Computed values

Crystal & System & Method & Remark & Thermochemical threshold energy at 0 K [eV] \\
\hline
the gas-phase dissociative ionization e⁻ + TeBr(NH2) → TeBr + NH2⁺ + 2 e⁻ & - & B2GP-PLYP-D3(BJ)//ωB97X-D3(BJ) & not checked against measurements & 13.34 \\
gas-phase dissociative electron attachment e⁻ + SiH3(dmae) → SiH2(dmae) + H⁻ & dmae: 2-dimethylaminoethoxo & B2GP-PLYP-D3(BJ)//ωB97X-D3(BJ) & not checked against measurements & 3.24 \\
gas-phase dissociative electron attachment e⁻ + MoF5(NHtBu) → MoF5 + NHtBu⁻ & - & r2SCAN-D4//ωB97X-D3(BJ) & not checked against measurements & 1.75 \\
Al(CF$_{3}$) + Cl⁻ channel of DEA to gaseous Al(CF$_{3}$)Cl & - & ωB97M-V//ωB97X-D3(BJ) & not checked against measurements & -0.31 \\